Calculated properties

Formula	Symmetry	Case	Theory	Remark	Result
(100)-oriented Si₀.₅Ge₀.₅ with every surface dimer passivated as Si–OH and Ge–H, on alternate sides of the dimer row	-	etch step (*Ge)2(*GeH)Si(OH) + HCl(g) → (*Ge)2(*GeH)SiCl + H2O(g) (HCl replacing OH), at the Si that starts bonded to O at 1.66, Ge at 2.39, Ge at 2.39 and Ge at 2.46 Å, whose 1.66 Å bond breaks, 1.22 nm² cell	RPBE//r2SCAN+rVV10	r2SCAN+rVV10 missed its lab check on barriers; one random arrangement of the alloy	forward barrier from the adsorbed state 0.93 eV; ΔE‡ measured from the separated reactants 0.81 eV; reverse activation energy relative to the adsorbed products 0.97 eV
trifluoroacetylacetone (enol) adsorbed on a free monolayer of MoS2	-	coverage 0.72 per nm², intact	r2SCAN+rVV10	-	d_min(C_ads···S_surf), nonbonded 3.36 Å
Ti-doped polar orthorhombic Hf₀.₅Zr₀.₅O₂ (Pca2₁) with Ti on 6.25% of cation sites	-	(001) film at 0% biaxial strain, one quasi-random Hf15Zr15Ti2O64 cell, uniform polarization reversal through the tetragonal structure	LDA	not checked against measurements	polarization reversal barrier 60.4 meV per formula unit; energy difference between the reversed and initial states at fixed dopant positions 2.2 meV per formula unit; switched charge density along c divided by two (Ps) 57.3 μC/cm2
low-density amorphous InGaZnO₄ (4.75 g/cm³)	-	Ga atom (bonded to 4 O at 1.81 to 1.90 Å) (the lower in coupling of 2 such), defect-free, quenched sample 1	HSE06 on r2SCAN geometries	such values missed their lab check; a learned potential made the glass	⁷¹Ga quadrupole coupling constant (C_Q) -19.1 MHz
polar Pca2₁ ZrO₂ containing Ba on 3.12% of cation sites together with compensating O-site vacancies on 1.56% of O sites	-	clamped to the polar phase's (001) plane at +1% biaxial strain, in its own lowest orientation, one quasi-random Zr31BaO63 cell	r2SCAN+rVV10	-	mean Ba charge state from Bader partitioning, positive for electron loss 1.53 e; mean Zr charge state from Bader partitioning, positive for electron loss 2.68 e; mean O charge state from Bader partitioning, positive for electron loss -1.34 e
rutile TiO₂	P4₂/mnm	Znᵢ center	DD-RSH-CAM	a lower state may be missing; this method missed its lab check	(2+/+) thermodynamic transition level above the valence band edge 3.49 eV; (2+/+) thermodynamic transition level below the conduction band edge 0.59 eV
amorphous In-Ga-Zn oxide (In:Ga:Zn = 4:1:1)	-	Ga atom (neighbours O at 1.88, 1.91, 1.92 and 1.99 Å; H at 1.72 Å; nearest metal In at 3.05 Å; 1.72 Å from the defect) at an O vacancy holding two H (charge 0; as two H on metals; the missing O was bonded to 2 In, 1 Ga and 1 Zn; nearest metals Ga at 2.0 Å, In at 2.4 Å, Zn at 2.4 Å, In at 2.5 Å and In at 3.2 Å)	r²SCAN	not checked against measurements; a learned potential made the glass; with the core hole its sign may differ	Ga 1s XPS binding energy shift (initial-state approximation) referenced to the mean of all Ga sites in the defect-free film 0.02 eV; Ga 1s binding energy shift in the initial-state approximation, relative to the same atom without the defect 0.14 eV
C₂H₂(a) → CHC(a) + H(a) on the Si-terminated (110) face of Mo₃Si	-	-	rev-vdW-DF2	-	C–H distance in the transition state, breaking bond 1.64 Å; magnitude of the imaginary vibrational wavenumber at the saddle point, slab kept rigid 887 1/cm; net QTAIM charge on the adsorbate in the transition state -2.02 e; ZPE correction to the forward barrier -0.15 eV
layer of adsorbed SiF on Si-terminated ZrSi₂(021) (lattice parameters c < a < b)	-	0.92 nm² cell	rev-vdW-DF2	lies above a mixture of thinner and denser layers in rev-vdW-DF2	work function at a coverage of 13.1 per nm² 6.60 eV; mean Bader charge per adsorbate at 13.1 per nm² -0.07 e
initially unpassivated, dimerized diamond (100) in the symmetric (2×1) structure, after adsorbing 23.7 oxygen atoms per nm²	-	reaction O(g) → O(surface), 1.01 nm² cell	RPBE//r2SCAN+rVV10	r2SCAN+rVV10 missed its lab check on metals; a rebuilt layer, which a real surface needn't reach; r2SCAN+rVV10's magnetism here may be an artefact	average reaction energy from zero to this coverage -5.00 eV
amorphous Al₂O₃ with 7.2 OH per 100 Å² of surface	-	reaction O-H* + Mo(MeCp)(CO)2(NO) → O-Mo(CO)2(NO)* + MeCpH (Mo(MeCp)(CO)2(NO) = dicarbonyl(methylcyclopentadienyl)(nitrosyl)molybdenum) at a full inhibitor layer of aniline (bound by aniline + OH* → C6H6N* + H2O; 4.5 per nm²), less one molecule per cell,, 1.11 nm² cell, gas at 10 Pa	transition-state theory on HSE06-D3(BJ)//r2SCAN+rVV10	not checked against measurements; from a constrained structure, not a true saddle; one patch of a glass that a learned potential made; the slab has a lower form; with estimated vibrations	log10 of the rate constant from the adsorbed state in s⁻¹ at 250 °C -35.2
reactant complex of the gas-phase oxidative addition Rh(acac)(CO) + HI → RhH(acac)I(CO)	-	singlet; acac: acetylacetonate	PBE0-D3(BJ)//ωB97X-D3(BJ)	not checked against measurements	enthalpy change from the free reactants at 298 K -94.8 kJ/mol
amorphous Si3N4 with 4.3 NH2 and 4.3 NH per nm²	-	reaction NH2* + benzaldehyde → N=C7H6* + H2O, 1.16 nm² cell	ωB97M-V//r2SCAN+rVV10	not checked against measurements; its edge-sharing tetrahedra may be unusually reactive; one patch of a glass that a learned potential made; the slab has a lower form	ΔE, separated reactants → adsorbed products -0.77 eV; reaction energy to the fully separated products, referenced to the separated reactants -0.18 eV; desorption energy of the gaseous by-product 0.59 eV
hydroxylated wurtzite ZnO(0001) (5.6 bridging OH nm⁻²)	-	reaction O-ZnEt* → O-ZnH* + CH2=CH2 (β-hydride elimination; following O-H* + ZnEt2 → O-ZnEt* + C2H6; the grafted Zn is bonded to one O and one OH of the surface), 1.08 nm² cell	ωB97M-V//r2SCAN+rVV10	not checked against measurements; the polar slab has an unscreened field	ΔE to the non-interacting products (reaction energy) 1.44 eV; energy change of reaction to the separated products at the most favorable site identified 1.18 eV; E_rxn, adsorbed final state, no desorption 1.05 eV; desorption energy of the gaseous product 0.39 eV
elementary step CH₃CH(CH₃)NC(CH₃)(O)NCH(CH₃)CH₃* + * → CH₃CH(CH₃)NC(CH₃)O* + CH₃CH(CH₃)N* on Cu(111)	-	-	RPBE//rev-vdW-DF2	-	activation energy from the adsorbed reactant 0.26 eV
monoclinic HfO₂	-	Sc(Hf) center, charge 0, spin 1/2, about C1 symmetry, nucleus: Hf with 7 O at 2.03 to 2.21 Å, 2.14 Å from the atom with the most spin	PBEsol on HSE06 geometries	a lower, rearranged state exists; the isotropic part lacks core polarization	isotropic hyperfine coupling constant of ¹⁷⁷Hf -13.1 MHz; axial part (A∥ − A_iso)/2 of the ¹⁷⁷Hf hyperfine tensor -0.40 MHz
adlayer of atomic Si on Si-terminated IrSi(011) (axes b < a < c)	-	1.57 nm² cell	rev-vdW-DF2	lies above a mixture of thinner and denser layers in rev-vdW-DF2	work function at a coverage of 5.1 per nm² 4.69 eV; mean Bader charge per adsorbate at 5.1 per nm² 0.45 e
GaAs:Zn (F-43m, [Zn] = 1.4×10²¹ cm⁻³, 6.25% of the Ga sublattice)	-	periodic array of neutral dopants, at the undoped r2SCAN lattice, no spin-orbit coupling	LAK on r2SCAN geometries	not checked against measurements	EF depth below EV (undoped host in the RBA, same hole density p) 0.342 eV; DOS at the Fermi level in the rigid-band approximation (undoped host, same hole density) 6.5e+21 per eV per cm³
the gas-phase reaction Cr(hfac)3 → Cr(hfac)2 + hfac	-	hfac: hexafluoroacetylacetonato	ωB97M-V//PBE0-D3(BJ)	not checked against measurements	reaction enthalpy for bond cleavage at 298 K 329.4 kJ/mol; free energy change ΔG for the reaction at 298 K, 1 bar 258 kJ/mol; free energy change ΔG for the reaction at 500 K, 1 bar 208 kJ/mol; free energy change ΔG for the reaction at 700 K, 1 bar 158 kJ/mol
CuAl₂	I4/mcm	Pt(Cu) center	PBEsol	not checked against measurements	formation energy relative to the most stable Pt site in the extreme Cu-rich limit, where a native defect has zero formation energy 0.00 eV; formation energy relative to the most stable Pt site in the extreme Al-rich limit, where a native defect has zero formation energy 0.00 eV; formation energy relative to the most stable Pt site, at the midpoint of the chemical potential range 0.00 eV
CH₄ adsorbed on CH₃-precovered Mo(110) with 5.3 CH₃ per nm²	-	1.12 nm² cell	optB88-vdW//rev-vdW-DF2	the same calculation in rev-vdW-DF2 missed its lab check on clean surfaces	energy of adsorption (negative = exothermic) -0.18 eV; adsorption energy difference from the bare surface (positive if weaker) -0.02 eV
F-adsorbed Ru(0001) (θ = 7.9 F/nm², initially adsorbate-free surface)	-	reaction F(g) → F(surface), 0.76 nm² cell	RPBE//r2SCAN+rVV10	r2SCAN+rVV10 missed its lab check	average reaction energy from zero to this coverage -3.65 eV
isolated neutral Rb–Pd diatomic system	-	lowest electronic state found, head-on collision, by centre-of-mass energy	scalar-relativistic LDA	not checked against measurements	r_min at 1 eV 1.866 Å; r_min at 3 eV 1.769 Å; r_min at 10 eV 1.596 Å; r_min at 30 eV 1.387 Å; r_min at 100 eV 1.132 Å; r_min at 300 eV 0.906 Å
In2O3 (Ia-3) with Ge on 3.12% of the In sites (9.5×10²⁰ cm⁻³)	-	periodic array of neutral dopants, site beside 6 O, at the undoped r2SCAN lattice, site symmetry -3, no spin-orbit coupling	r²SCAN	not checked against measurements; another form is close in energy, and other methods may prefer it	Fermi level relative to the conduction band minimum in the rigid-band model of the undoped host with the same number of electrons 1.207 eV; DOS at the Fermi level in the rigid-band approximation (undoped host, same electron density) 1.6e+21 per eV per cm³
h-BN	P6₃/mmc	Asᵢ center	r2SCAN+rVV10 with HSE06 band edges	a lower state may be missing	ZPL (h⁺ capture at q = -1) 3.25 eV; relaxation energy E_rel (hole capture, initial charge -1) 0.69 eV; mean phonon energy Eph for capture of a hole by the -1 charge state 95 meV; lower-bound estimate of the Huang–Rhys parameter S for hole trapping in charge state -1 7.2; classical hole capture barrier (q = -1) 2.38 eV; spectral width of the emission at room temperature (h⁺ capture, initial q = -1) 0.62 eV
SiClI₃(ads) on NbSi₂(101̄2) with Si termination	-	-	rev-vdW-DF2	this method missed its lab check	energy of adsorption (negative = exothermic) -0.85 eV; formation energy w.r.t. HCl(g) + SiH₄(g) + HI(g) + H₂(g) -3.60 eV
hydrogenated amorphous silicon-carbon alloy (a-SiC:H) with 42 at.% H (model composition Si₄₀C₄₄H₆₀)	-	reaction Si-C + NH3 → Si-NH2 + H-C of one molecule with one Si-C bond, at one 1.91 Å bond picked for a low transition state and for a low product, with the attacked Si bonded to 1 H and 3 C, and the leaving C to 1 H and 3 Si at angles of 101°, 103° and 131° to the bond	r2SCAN+rVV10	this method missed its lab check on reaction energies; the glass is a bond-switching model	free energy change of the reaction at 25 °C with every gaseous species at 1 bar -0.60 eV; free energy change of the reaction at 400 °C with every gaseous species at 1 bar 0.00 eV; free energy change of the reaction at 900 °C with every gaseous species at 1 bar 0.75 eV
cyclo[C(CH2CH3)CH2CH2CH2CH] adsorbed on Ni(111)	-	-	optB88-vdW//rev-vdW-DF2	the same calculation in rev-vdW-DF2 missed its lab check on binding energies	harmonic Gibbs free energy of adsorption at 10 Pa and 200 °C 0.24 eV; harmonic Gibbs free energy of adsorption at 10 Pa and 300 °C 0.53 eV; harmonic Gibbs free energy of adsorption at 10 Pa and 400 °C 0.80 eV
bare (0001) face of cobalt	-	reaction [C2H3O2]* + Ru(tmm)(CO)3 → [C2H3O2]Ru(tmm)(CO)2* + CO (Ru(tmm)(CO)3 = tricarbonyl(trimethylenemethane)ruthenium) at a full inhibitor layer of acetic acid (bound by AcOH → C2H3O2* + ½ H2; 6.8 per nm²), less one molecule per cell,, 1.47 nm² cell, gas at 10 Pa	transition-state theory on rev-vdW-DF2//r2SCAN+rVV10	not checked against measurements; an upper limit; from a constrained structure, not a true saddle; the true top may be higher; with estimated vibrations	log10 of the rate constant from the adsorbed state in s⁻¹ at 250 °C -4.7
gas-phase dissociative ionization e⁻ + GeMeCl → GeMe⁺ + Cl + 2 e⁻	-	-	PBE0-D3(BJ)//ωB97X-D3(BJ)	not checked against measurements	minimum energy thermochemically required for the reaction at 0 K 11.17 eV
hydroxylated (101) surface of α-cristobalite SiO₂, 4.9 OH nm⁻², all single silanols	-	reaction O-Zr(C5H5)(NMe2)2* + O3 → O-Zr(C5H5)(NMe2)(NMeCH2-OOOH)* (oxidant's insertion; following O-H* + ZrCp(NMe2)3 → O-Zr(C5H5)(NMe2)2* + HNMe2; the grafted Zr is bonded to one O of the surface), 1.63 nm² cell	RPBE//r2SCAN+rVV10	not checked against measurements; a lower path may exist; one determinant describes ozone poorly	apparent barrier referenced to separated reactants 0.40 eV; reverse activation barrier Ea(rev) 1.67 eV
Al2Lu	Fd-3m	Lu vacancy	PBEsol	the same calculation in r2SCAN missed its lab check on diffusion in compounds	effective defect formation energy in the stoichiometric compound at 300 °C 2.01 eV